Calculated properties

We ran DFT (PBEsol) on Cs4AuI2Cl in P2/m and found that its mean electronic relative permittivity is 3.049 and its long-wavelength refractive index (mean over directions) is 1.746. When Ga4SeSTe4 in P1 is calculated with DFT (PBEsol) (remark: doubtful), the mean electronic relative permittivity is 9.493 and the long-wavelength refractive index (mean over directions) is 3.081. We ran r2SCAN+D4 on Sr2CaSbBr3 in P4/mmm and found that its mean electronic relative permittivity is 4.366 and its long-wavelength refractive index (mean over directions) is 2.090. When CsAuZrF6 in C2 (in the CsInZrF6 lattice) is calculated with r2SCAN meta-GGA (remark: doubtful: a control may not isolate what it is meant to, or may not be quite as described), the mean electronic relative permittivity is 2.123. When LaY2Tl3S3TeSe2 in Cm is calculated with DFT (PBEsol), the mean electronic relative permittivity is 8.371 and the long-wavelength refractive index (mean over directions) is 2.893. When BaSrZr2O6 in Imm2 is calculated with HLE16, the mean electronic relative permittivity is 4.356 and the long-wavelength refractive index (mean over directions) is 2.087. We ran r2SCAN+D3(BJ) on KRbNa2Cd2Te4 in C222 and found that its mean electronic relative permittivity is 5.498 and its long-wavelength refractive index (mean over directions) is 2.345. When Rb3ScAl2Sb3H3 in R3 is calculated with r2SCAN+D3(BJ)-ATM, the mean electronic relative permittivity is 6.108 and the long-wavelength refractive index (mean over directions) is 2.471. We ran EV93 on KAuC2 in P42/mmc (+2.4% biaxial strain in the (001) plane) and found that its mean electronic relative permittivity is 3.663, its long-wavelength refractive index (mean over directions) is 1.914 and its birefringence (extraordinary less ordinary index) is -0.301. When Li2TlPO4 in I-42m is calculated with HLE16, the mean electronic relative permittivity is 2.851, the long-wavelength refractive index (mean over directions) is 1.689 and the birefringence (extraordinary less ordinary index) is -0.017. When Hg3PI3 in Pm is calculated with DFT (PBEsol) (remark: doubtful), the mean electronic relative permittivity is 8.014 and the long-wavelength refractive index (mean over directions) is 2.831. We ran HLE16 on Rb2SnBrI3 in Immm (remark: doubtful) and found that its mean electronic relative permittivity is 3.965 and its long-wavelength refractive index (mean over directions) is 1.991.